First-principles data

MgCd7SSe7 (P3m1), -0.5% biaxial strain in the (0001) plane by r2SCAN => lowest zone-center optical phonon frequency (negative if imaginary) 17.45 cm⁻¹
Ba₂P (I4/mmm, tetragonal), lattice fixed to that of Ba₂As by PET-MAD-S 1.6 (machine-learned potential) => lowest zone-center optical phonon frequency (negative if imaginary) 19.54 cm⁻¹
Al₄NP₂As (Pmm2, orthorhombic) by PBEsol => lowest zone-center optical phonon frequency (negative if imaginary) 88.19 cm⁻¹
Ag₃Te₂ (P3̄m1, trigonal) by PBEsol => lowest zone-center optical phonon frequency (negative if imaginary) 69.03 cm⁻¹, e-ph resistivity at 300 K (I ∥ ab) 25.84 micro-ohm cm, c-axis electron-phonon resistivity at 300 K 41.79 micro-ohm cm, λe-ph 0.372, average distance an electron travels between collisions at 300 K 7.654 nm
Zr3PdAl3Si2 (P-62m) by PET-OMat-S (machine-learned potential) => lowest zone-center optical phonon frequency (negative if imaginary) 101.9 cm⁻¹
RaBaSe₂ (R3̄m, rhombohedral), lattice fixed to that of RaSrSe₂ by PBEsol => lowest zone-center optical phonon frequency (negative if imaginary) 74.05 cm⁻¹
C₂CuN₂S₂ (P2₁/c, monoclinic) by rVV10 => lowest zone-center optical phonon frequency (negative if imaginary) 34.15 cm⁻¹
Mo2WSe6 (Cm), at 0.5 GPa by r2SCAN+D3(BJ) => lowest zone-center optical phonon frequency (negative if imaginary) 117.2 cm⁻¹
SrClBr (R3̄m, rhombohedral), (112̄0) biaxial strain, ε = -1% by r2SCAN => lowest zone-center optical phonon frequency (negative if imaginary) 60.50 cm⁻¹, direction-averaged optical dielectric constant 2.946, directionally averaged long-wavelength refractive index 1.716
Mg₂ZrIn (P4/mmm, tetragonal) by HISS => lowest zone-center optical phonon frequency (negative if imaginary) 86.54 cm⁻¹
TaW2MoP4 (Pmm2) by PBEsol => lowest zone-center optical phonon frequency (negative if imaginary) 99.73 cm⁻¹, λe-ph 0.318, average distance an electron travels between collisions at 300 K 7.673 nm
NaScBi₂O₆ (R3, rhombohedral), (0001) biaxial strain, ε = -1.5% by r2SCAN+D3(BJ) => lowest zone-center optical phonon frequency (negative if imaginary) 113.7 cm⁻¹
ScHfRuCo (F4̄3m, cubic) by PBEsol => lowest zone-center optical phonon frequency (negative if imaginary) 161.3 cm⁻¹, λe-ph 0.097, average distance an electron travels between collisions at 300 K 29.93 nm
Cu₂SiS₃ (Cmc2₁, orthorhombic) by vdW-DF => lowest zone-center optical phonon frequency (negative if imaginary) 60.48 cm⁻¹
Ag₂PbSeTe₂ (Cmc2₁, orthorhombic) by PBEsol => lowest zone-center optical phonon frequency (negative if imaginary) 16.78 cm⁻¹
L12 TiPd₃, (111) biaxial strain, ε = +0.75% by HISS => lowest zone-center optical phonon frequency (negative if imaginary) 114.4 cm⁻¹